First-principles data

| Compound | Symmetry | System | Theory | Remark | Result | experimental value |
|---|---|---|---|---|---|---|
| YGaAl2N4 | P-42m | on the lattice of InGaAl2N4 | PBEsol | - | lowest optical phonon at the zone centre (negative if imaginary) 165.9 cm⁻¹; mean electronic relative permittivity 5.967 | - |
| Ba₂AlTaSe₆ | #123 | at 1 GPa | LDA | - | density of states within about 0.2 eV of the Fermi level 0.237 states/eV per atom | - |
| HfVN2 | P4/mmm | - | r2SCAN | not the ground state | density of states within about 0.2 eV of the Fermi level 0.332 states/eV per atom; mean Fermi velocity 4.861 10⁵ m/s; spin polarisation near the Fermi level 42.63 %; largest spin moment on one atom 1.880 μB | - |
| zinc-blende InSb | F-43m | - | PBE+D3(BJ) | - | bulk modulus 43 GPa | bulk modulus = 46.6 GPa (293 K) |
| Cu3Au-type Ni₃Mn | - | +1% biaxial strain in the (111) plane | WC | - | density of states within about 0.2 eV of the Fermi level 1.038 states/eV per atom; spin polarisation near the Fermi level 6.48 %; largest spin moment on one atom 3.040 μB | unstrained Ni3Mn (Pm-3m): ordered moment = 3.2 μB (for Mn, ordered alloy) |
| MgZnSn₂O₆ | #146 | - | SevenNet-l3i5 (machine-learned potential) | - | volume 11.8 Å³ per atom | - |
| 6H-silicon carbide | #186 | +3% biaxial strain in the (0001) plane | PBEsol | - | calculated band gap 1.72 eV | unstrained SiC (6H, P63mc): band gap = 3.02 eV (low temperature) |
| ScBiSe2Te | R3m | - | PBE+D3(BJ) | without LO-TO splitting | highest zone-center phonon frequency 246 cm⁻¹ | - |
| Ba2TiRuO6 | P4/mmm | +1.5% biaxial strain in the (100) plane | HSE06 | doubtful | net magnetic moment 0.01 μB per atom | - |
| Mg₃SSe₂ | #44 | - | PBE | - | static dielectric constant 7.1 | - |
| AlB5As6 | Amm2 | at 2 GPa | PBE+D3(BJ) | - | longest distance from As to its first shell of neighbours 2.030 Å; change in volume -6.006 % | - |
| HfWSi4 | F222 | - | LDA | - | formation energy -0.46 eV per atom | - |